formula  space group  case  functional  result
half-Heusler HfRhAs  F-43m  (110) surface, 10.6 Å film  GAM  work function 3.9 eV
FeYB  No. 129  (1 0 0) slab, 8.8 Å thick film  GGA-PBEsol  surface energy 2.1 J/m2